## V5Fe10Ga4Ge (space group I4/m), double counting: fixed, bands: pbesol, kelvin: 600
PBEsol+DMFT at 600 K with a fixed double counting, paramagnetic results
paramagnet's gap by DMFT: 0.0 eV
mass enhancement by DMFT: 1.63
electronic heat capacity coefficient γ by DMFT, per formula unit: 58.0 mJ/(mol K²)
paramagnet's largest lasting local moment along one axis by DMFT: 0.33 μB
largest instantaneous local moment along one axis by DMFT: 1.77 μB

## calcite-type ScBO3 (space group R-3c)
DFT-r2SCAN results
shear modulus: 86 GPa
Young's modulus: 222 GPa

## Fe2Pd3CuZn2Al4 (space group P-3m1)
DFT-r2SCAN results
volume: 13.3 Å³/atom

## V3O4 (space group P2/c)
DFT-r2SCAN results
largest atomic moment: 1.71 μB
magnetisation: 0.00 T
lead of parallel spins over the best other order: -152 meV per magnetic atom